First-principles data

Compound, System, Theory, Remark, Result
amorphous gallium-zinc oxide (1:1 Ga:Zn), "O atom (bonded to 2 Ga and 2 Zn; 2.64 Å from the defect) at an O vacancy holding one H (charge -1; as H on metal; the missing O was bonded to 2 Ga and 1 Zn; nearest metals Ga at 1.8 Å, Ga at 1.8 Å, Zn at 2.4 Å, Zn at 3.0 Å and Zn at 3.3 Å)", LAK on r2SCAN geometries, such values missed their lab check; a learned potential made the glass; metals trap two of the electrons, ¹⁷O C_Q 3.84 MHz
amorphous In-Ga-Zn oxide (In:Ga:Zn = 4:1:1), "O atom (bonded to 2 In and 1 Ga; 3.99 Å from the defect) at an O vacancy with one H 3.5 Å away (charge -1; as H on metal; the missing O was bonded to 2 In and 1 Ga; the metals nearest to the vacant site are In at 1.7 Å, In at 1.8 Å, In at 2.1 Å, In at 3.0 Å and In at 3.6 Å)", LAK on r2SCAN geometries, "such values missed their lab check; a learned potential made the glass; it may ionize in a larger cell; metals trap two of the electrons, and in HSE06 such forms are almost never as stable as charge +1", ¹⁷O C_Q 4.27 MHz
amorphous In-Ga-Zn oxide (In:Ga:Zn = 1:4:1), "O atom (of a hydroxyl; neighbours Ga at 1.89 Å (which has 3 O), In at 2.22 Å (6 O); H at 0.983 Å; 0.98 Å from the defect) at an O vacancy holding two H (charge +2; as one H on metal and a hydroxyl; the missing O was bonded to 3 Ga; nearest metals Ga at 1.5 Å, Zn at 2.9 Å, Ga at 3.0 Å, Ga at 3.0 Å and Ga at 3.0 Å)", r²SCAN, "such values missed their lab check; a learned potential made the glass; includes a lasting rearrangement of the glass; the sign means little, as η is near 1", ¹⁷O C_Q 4.77 MHz; electric field gradient asymmetry parameter 0.86
amorphous oxide with a metal composition of In:Ga:Zn = 3:1:2, "O atom (bonded to 1 In, 1 Ga and 1 Zn; 3.62 Å from the defect) at an O vacancy (charge +2; the missing O was bonded to 2 In and 1 Zn; nearest metals Zn at 2.2 Å, In at 2.3 Å, In at 2.4 Å, Zn at 2.7 Å and In at 3.0 Å)", LAK on r2SCAN geometries, such values missed their lab check; a learned potential made the glass; includes a lasting rearrangement of the glass, ¹⁷O C_Q 4.86 MHz
amorphous indium-gallium oxide (1:2 In:Ga), "O atom (bonded to 1 In and 2 Ga at 1.86 to 2.08 Å), pristine structure from quench run 4", LAK on r2SCAN geometries, such values missed their lab check; a learned potential made the glass, ¹⁷O C_Q 3.95 MHz
amorphous gallium-zinc oxide (5:1 Ga:Zn), "O atom (bonded to 3 Ga and 1 Zn; 2.62 Å from the defect) at interstitial H (charge -1; as H on metal; nearest metals Ga at 1.5 Å, Zn at 2.2 Å, Ga at 2.7 Å, Ga at 3.0 Å and Ga at 3.3 Å)", r²SCAN, "such values missed their lab check; a learned potential made the glass; usually not the lowest form at this charge; includes a lasting rearrangement of the glass; the sign means little, as η is near 1", ¹⁷O C_Q 4.45 MHz; electric field gradient asymmetry parameter 0.92
amorphous indium-zinc oxide (1:2 In:Zn), "O atom (bonded to 2 In and 2 Zn at 1.94 to 2.20 Å), pristine structure from quench run 6", r2SCAN with semicore states, such values missed their lab check; a learned potential made the glass, ¹⁷O C_Q -2.04 MHz
amorphous gallium-zinc oxide (2:1 Ga:Zn), "O atom (bonded to 3 Ga; 3.52 Å from the defect) at an O vacancy (charge +2; the missing O was bonded to 2 Ga and 1 Zn; nearest metals Ga at 1.9 Å, Ga at 2.1 Å, Zn at 2.5 Å, Ga at 3.4 Å and Ga at 3.5 Å)", r²SCAN, such values missed their lab check; a learned potential made the glass, ¹⁷O C_Q 5.25 MHz; electric field gradient asymmetry parameter 0.38